Simulation summary

r2SCAN meta-GGA predicts that P substituting for Al at the (112)[1-10] symmetric tilt grain boundary in θ-CuAl2 (most stable site, one solute atom per 0.83 nm²) has a shortest P-Cu distance from the solute of 2.32 Å, a shortest P-Al distance from the solute of 2.36 Å and a Voronoi volume of the P solute of 14.6 Å³.
r2SCAN meta-GGA gives Cu (fcc) sigma-9 (221)[1-10] symmetric tilt boundary containing P (most favorable segregation site, 1 solute per 0.77 nm²) a shortest P-Cu distance from the solute of 2.30 Å, a Bader charge of the P solute of -0.60 e and a Voronoi volume of the P solute of 11.2 Å³.